hexagonal Ti3Rh2Pd3 [P-62m] by r2SCAN meta-GGA -> Ti 3d PDOS at E_F (states/eV/Ti atom) 1.39, Rh 4d PDOS at E_F (states/eV/Rh atom) 0.29, Pd 4d PDOS at E_F (states/eV/Pd atom) 0.27
monoclinic Ca6Ag2Sn7 [C2/m] by r2SCAN meta-GGA -> stiffness matrix element C44 29.3 GPa, stiffness matrix element C55 28.2 GPa, stiffness matrix element C66 22.0 GPa, stiffness matrix element C15 1.8 GPa, stiffness matrix element C25 -3.0 GPa, stiffness matrix element C35 3.0 GPa